Simulation summary

Task: estimate the r2SCAN+SOC result for ZrBiCuS4 [Imma].
Answer: volume 22.3 Å³/atom

Q: What does GGA-PBEsol give for MgSc2O4 [R3m]?
A: The volume is 12.0 Å³/atom.